First-principles data

Q: What does PBE0-D3(BJ)//ωB97X-D3(BJ) give for the gas-phase dissociation Sn(OH)(Me-amd) → Sn(Me-amd) + OH (Me-amd: N,N'-dimethylacetamidinato) (remark: not checked against measurements)?
A: The D_0 is 3.78 eV.

Task: estimate the ωB97M-V//ωB97X-D3(BJ) result for the reaction Mo(CO)5(PF3)(g) → Mo(CO)5(g) + PF3(g) (remark: not checked against measurements).
Answer: D_0 1.59 eV

Task: estimate the r²SCAN-D4//ωB97X-D3(BJ) result for the reaction InH2(AsH3)(g) → InH2(g) + AsH3(g) (remark: not checked against measurements).
Answer: D_0 0.29 eV

Q: What does PBE0-D3(BJ)//ωB97X-D3(BJ) give for the reaction Mo(CO)(PF3)(g) → Mo(PF3)(g) + CO(g) (remark: not checked against measurements; a ground state's spin is unsure)?
A: The D_0 is 1.95 eV.